First-principles data

[PET-MAD-S 1.6+D3(BJ) (machine-learned potential)] monoclinic GaAlIn2As3Sb (space group Pm, monoclinic), As_In (q = 0) (next to 2 As and 2 Sb), 32-atom supercell, referenced to the pure elements: E_form = 1.33 eV
[DFT-LDA] monoclinic GaAlO3 (space group C2/m): formation energy from the elements = -2.86 eV per atom
[r²SCAN] zinc-blende silicon carbide, In_Si, substituted fraction x = 1/27: largest local magnetic moment (spin contribution) = 0.052 μ_B
[MACE-MPA-0 (machine-learned potential)] In5GaAs2N4 (space group Cm): Hill-averaged shear modulus G_H = 32.04 GPa, Young's modulus E in the Hill approximation = 86.05 GPa, highest zone-center phonon frequency of the computed cell = 487.6 cm-1, In5GaAs6–In5GaN6 mixing energy (Cm endmembers as reference) = 103.6 meV per atom, polycrystalline Poisson's ratio ν (Hill average) = 0.343, empirically estimated Vickers hardness = 4.837 GPa
[HSE06@PBE] orthorhombic Ga2InP3(010) (space group Imm2, orthorhombic), thickness t = 5.9 Å: EA = 4.95 eV
[GGA-PBEsol] rhombohedral Al2AgNi (space group R-3m, rhombohedral): unit-cell edge length a = 2.806 Å, unit-cell edge length c = 24.92 Å, calculated density = 6.466 g cm⁻³, average nearest-neighbour interatomic distance = 2.547 Å, shortest nearest-neighbor distance = 2.461 Å
[optB86b-vdW] monoclinic SiGe (space group Cm, monoclinic), Va_Ge (q = 0) (site 5 of 6), 36-atom supercell, Si-rich conditions (remark: doubtful: it includes the strain energy of another functional's geometry): E_form = 3.16 eV
[AM05] CsCaH3 (space group R-3m), Lu substituting for Ca, under -1% of biaxial strain in the (111) plane (on the ordered crystal's own axes), 1 in 7 (remark: doubtful: it includes the strain energy of another functional's geometry): energy of substitution = 0.95 eV
[GGA-PBEsol] trigonal Al4Li5 (space group P-3m1, trigonal): K_0 = 44 GPa
[HSEsol] ZrTiP2Cl2, sheet (remark: doubtful): EA = 4.56 eV
[GGA-PBE] orthorhombic IrRu(001) (space group Pmmn, orthorhombic), thickness t = 14.2 Å: average nearest-neighbour interatomic distance = 2.650 Å, film thickness t from the outermost nuclear positions = 13.17 Å, shortest nearest-neighbor distance = 2.616 Å
[DFT-LDA] tetragonal HfSi5N8 (space group I-4, tetragonal), Va_N (q = 0) (next to 3 Si), 28-atom supercell, referenced to the pure elements (remark: doubtful: it includes the strain energy of another functional's geometry): E_form = 5.73 eV